GGA-PBEsol predicts that Sc2TiZnN in P4/mmm has a ΔH_f of -1.01 eV per atom.
r²SCAN gives GaCsSe₂ in C2, no. 5 an average electron effective mass of 0.32 m0.